1. (110)-oriented W with a (2×1) superstructure of O in threefold hollows (one O per two surface W atoms), bis(ethylcyclopentadienyl)ruthenium adsorbed on a full inhibitor layer of aniline (bound by aniline → C6H6N* + ½ H2; 3.5 per nm²), less one molecule per cell,, 1.70 nm² supercell: transition-state theory on r2SCAN+rVV10 (remark: not checked against measurements; with estimated vibrations) Arrhenius activation energy of molecular desorption at 250 °C 1.08 eV, log₁₀ of the Arrhenius prefactor for desorption of the intact molecule, in s⁻¹, at 250 °C 18.2, base-10 logarithm of the rate constant for desorption of the intact molecule in s⁻¹ at 150 °C 5.3, base-10 logarithm of the rate constant for desorption of the intact molecule in s⁻¹ at 250 °C 7.8, base-10 logarithm of the rate constant for desorption of the intact molecule in s⁻¹ at 350 °C 9.5
2. clean (111) surface of copper, bis(ethylcyclopentadienyl)ruthenium adsorbed on a full inhibitor layer of 1,2-ethanedithiol (bound by ethanedithiol → C2H5S2* + ½ H2; 6.1 per nm²), 1.48 nm² supercell: transition-state theory on r2SCAN+rVV10 (remark: not checked against measurements; with estimated vibrations) Arrhenius activation energy of molecular desorption at 250 °C 0.63 eV, log₁₀ of the Arrhenius prefactor for desorption of the intact molecule, in s⁻¹, at 250 °C 18.2, base-10 logarithm of the rate constant for desorption of the intact molecule in s⁻¹ at 150 °C 10.7, base-10 logarithm of the rate constant for desorption of the intact molecule in s⁻¹ at 250 °C 12.2
3. GaN(0001), with OH on three in four of the top Ga atoms and H2O on the rest, tricarbonyl(trimethylenemethane)ruthenium adsorbed, 1.05 nm² cell: transition-state theory on HSE06-D3(BJ)//r2SCAN+rVV10 (remark: not checked against measurements; the polar slab has an unscreened field; the slab has a lower form) Arrhenius activation energy of molecular desorption at 250 °C 0.42 eV, base-10 logarithm of the rate constant for desorption of the intact molecule in s⁻¹ at 150 °C 12.0, base-10 logarithm of the rate constant for desorption of the intact molecule in s⁻¹ at 250 °C 13.0
4. bare Ta(110), MoF6 adsorbed, 1.23 nm² cell: transition-state theory on optB88-vdW//r2SCAN+rVV10 (remark: not checked against measurements; the adsorbed molecule has a nearly broken bond) Arrhenius activation energy of molecular desorption at 250 °C 3.33 eV, base-10 logarithm of the rate constant for desorption of the intact molecule in s⁻¹ at 150 °C -24.2, base-10 logarithm of the rate constant for desorption of the intact molecule in s⁻¹ at 250 °C -16.6, base-10 logarithm of the rate constant for desorption of the intact molecule in s⁻¹ at 350 °C -11.4, base-10 logarithm of the rate constant for desorption of the intact molecule in s⁻¹ at 450 °C -7.8
5. amorphous HfO₂ surface bearing 6.7 OH groups per nm², trimethylgallium adsorbed on a full inhibitor layer of aniline (bound by aniline + OH* → C6H6N* + H2O; 4.2 per nm²), less one molecule per cell,, 1.19 nm² supercell: transition-state theory on optB88-vdW//r2SCAN+rVV10 (remark: not checked against measurements; one patch of a glass that a learned potential made; with estimated vibrations) Arrhenius activation energy of molecular desorption at 250 °C 0.69 eV, base-10 logarithm of the rate constant for desorption of the intact molecule in s⁻¹ at 150 °C 7.8, base-10 logarithm of the rate constant for desorption of the intact molecule in s⁻¹ at 250 °C 9.4, base-10 logarithm of the rate constant for desorption of the intact molecule in s⁻¹ at 350 °C 10.5
6. clean (0001) surface of ruthenium, tricarbonyl(trimethylenemethane)ruthenium adsorbed on a full inhibitor layer of (tert-butyl)(dimethylamino)dimethylsilane (bound by SiMe2(tBu)(NMe2) → SiC8H20N* + ½ H2; 1.9 per nm²), 1.57 nm² supercell: transition-state theory on r2SCAN+rVV10 (remark: not checked against measurements; it binds more strongly between the inhibitors; with estimated vibrations) Arrhenius activation energy of molecular desorption at 250 °C 0.51 eV, log₁₀ of the Arrhenius prefactor for desorption of the intact molecule, in s⁻¹, at 250 °C 17.6, base-10 logarithm of the rate constant for desorption of the intact molecule in s⁻¹ at 150 °C 11.4, base-10 logarithm of the rate constant for desorption of the intact molecule in s⁻¹ at 250 °C 12.6
7. amorphous SiO2 with 4.1 OH per nm², bis(cyclopentadienyl)nickel adsorbed on a full inhibitor layer of (dimethylamino)trimethylsilane (bound by SiMe3(NMe2) + H* → SiC3H9* + C2H7N; 2.8 per nm²), less one molecule per cell,, 1.45 nm² cell: transition-state theory on optB88-vdW//r2SCAN+rVV10 (remark: not checked against measurements; one patch of a glass that a learned potential made; the slab has a lower form; with estimated vibrations) Arrhenius activation energy of molecular desorption at 250 °C 0.79 eV, base-10 logarithm of the rate constant for desorption of the intact molecule in s⁻¹ at 150 °C 6.8, base-10 logarithm of the rate constant for desorption of the intact molecule in s⁻¹ at 250 °C 8.6, base-10 logarithm of the rate constant for desorption of the intact molecule in s⁻¹ at 350 °C 9.8
8. clean TiN (100) facet, bis(ethylcyclopentadienyl)ruthenium adsorbed on a full inhibitor layer of 1,2-ethanedithiol (bound by ethanedithiol → C2H5S2* + ½ H2; 3.4 per nm²), less one molecule per cell,, 1.78 nm² supercell: transition-state theory on rev-vdW-DF2//r2SCAN+rVV10 (remark: not checked against measurements; the reference layer relaxed to a lower form; with estimated vibrations) Arrhenius activation energy of molecular desorption at 250 °C 0.92 eV, base-10 logarithm of the rate constant for desorption of the intact molecule in s⁻¹ at 150 °C 7.2, base-10 logarithm of the rate constant for desorption of the intact molecule in s⁻¹ at 250 °C 9.4, base-10 logarithm of the rate constant for desorption of the intact molecule in s⁻¹ at 350 °C 10.8
9. amorphous WO₃ with 4.1 × 10¹⁴ OH/cm² (model of W native oxide), tricarbonyl(cycloheptatriene)molybdenum adsorbed, 1.46 nm² supercell: transition-state theory on HSE06-D3(BJ)//r2SCAN+rVV10 (remark: not checked against measurements; one patch of a glass that a learned potential made) Arrhenius activation energy of molecular desorption at 250 °C 0.73 eV, base-10 logarithm of the rate constant for desorption of the intact molecule in s⁻¹ at 150 °C 9.6, base-10 logarithm of the rate constant for desorption of the intact molecule in s⁻¹ at 250 °C 11.2, base-10 logarithm of the rate constant for desorption of the intact molecule in s⁻¹ at 350 °C 12.3, base-10 logarithm of the rate constant for desorption of the intact molecule in s⁻¹ at 450 °C 13.1
10. Ru(0001) surface covered by disordered RuO₂ with 3.8 OH/nm² (Ru native-oxide model), H2O adsorbed on a full inhibitor layer of butanethiol (bound by BuSH + OH* → C4H9S* + H2O; 3.8 per nm²), 1.57 nm² supercell: transition-state theory on optB88-vdW//r2SCAN+rVV10 (remark: r2SCAN+rVV10 missed its lab check on layers' densities and losses; its electronic state is in doubt; one patch of a glass that a learned potential made) Arrhenius activation energy of molecular desorption at 250 °C 0.68 eV, base-10 logarithm of the rate constant for desorption of the intact molecule in s⁻¹ at 150 °C 9.1, base-10 logarithm of the rate constant for desorption of the intact molecule in s⁻¹ at 250 °C 10.7, base-10 logarithm of the rate constant for desorption of the intact molecule in s⁻¹ at 350 °C 11.8, base-10 logarithm of the rate constant for desorption of the intact molecule in s⁻¹ at 450 °C 12.5
11. β-Si3N4(0001) with 6.0 OH and 6.0 NH per nm², bis(ethylbenzene)molybdenum adsorbed, 1.50 nm² cell: transition-state theory on r2SCAN+rVV10 (remark: not checked against measurements; the slab has a lower form) Arrhenius activation energy of molecular desorption at 250 °C 0.81 eV, log₁₀ of the Arrhenius prefactor for desorption of the intact molecule, in s⁻¹, at 250 °C 18.2, base-10 logarithm of the rate constant for desorption of the intact molecule in s⁻¹ at 150 °C 8.6, base-10 logarithm of the rate constant for desorption of the intact molecule in s⁻¹ at 250 °C 10.4, base-10 logarithm of the rate constant for desorption of the intact molecule in s⁻¹ at 350 °C 11.6, base-10 logarithm of the rate constant for desorption of the intact molecule in s⁻¹ at 450 °C 12.5
12. amorphous Al2O3 with 7.2 OH per nm², bis(2,4-dimethylpentadienyl)ruthenium adsorbed, 2.22 nm² cell: transition-state theory on rev-vdW-DF2//r2SCAN+rVV10 (remark: not checked against measurements; one patch of a glass that a learned potential made; the slab has a lower form) Arrhenius activation energy of molecular desorption at 250 °C 0.88 eV, base-10 logarithm of the rate constant for desorption of the intact molecule in s⁻¹ at 150 °C 7.3, base-10 logarithm of the rate constant for desorption of the intact molecule in s⁻¹ at 250 °C 9.3, base-10 logarithm of the rate constant for desorption of the intact molecule in s⁻¹ at 350 °C 10.7, base-10 logarithm of the rate constant for desorption of the intact molecule in s⁻¹ at 450 °C 11.6